First-principles data

We ran HSE06 hybrid DFT on Y3Sc2In2N7 (I4/mmm) and found that its calculated lowest direct bandgap is 1.371 eV. When Li2CdTe2 (P21/m) (at 1.5 GPa) is calculated with BLYP, the calculated lowest direct bandgap is 0.749 eV. We ran DFT-LDA on rubidium lead trichloride (R-3c) (fixed RbPbBr3 cell) and found that its calculated lowest direct bandgap is 2.403 eV. When SrSc2S3O (Cmc2_1) is calculated with HSE06 hybrid DFT, the calculated lowest direct bandgap is 2.142 eV.